Compound; Symmetry; System; Functional; Remark; Result; observed
MoCo2Ni; Pmm2; -; PET-OMat-S (machine-learned potential); -; "shear modulus (Hill average) 93.84 GPa; Young's modulus (Hill average) 242.8 GPa; Poisson's ratio (Hill average) 0.294; longitudinal speed of sound in a polycrystal 5.812 km/s; transverse speed of sound in a polycrystal 3.142 km/s; elastic Debye temperature 457.3 K"; -
hafnium niobium aluminum carbide Hf3Nb3Al2C4; P3m1, trigonal; -; PBE; doubtful: it includes the strain energy of another functional's geometry; formation energy -0.72 eV/atom; -
copper oxide CuO; P63mc, hexagonal; at 2.5 GPa; PBEsol; -; "density 6.115 g/cm³; mean distance to the nearest neighbour 1.883 Å; shortest distance from Cu to another atom 1.883 Å"; CuO (tenorite, C2/c) at ambient pressure: density = 6.4 g/cm³
GeSiO4; Pc, monoclinic; -; HSE06@PBE; -; calculated smallest direct gap 6.219 eV; -
InGaP2; P3m1; -; PBEsol; -; bulk modulus 73 GPa; -
SnC; P63mc; -; BLYP; doubtful: it includes the strain energy of another functional's geometry; formation energy 0.84 eV/atom; -
barium lead hafnium oxide BaPbHf2O6; P4/mmm, tetragonal; -; LDA; -; volume 13.8 Å³/atom; -
silver aluminum sulfide AgAlS2; P3m1, trigonal; -; PBE+D3(BJ); -; energy relative to the I-42d structure -12.37 meV/atom; -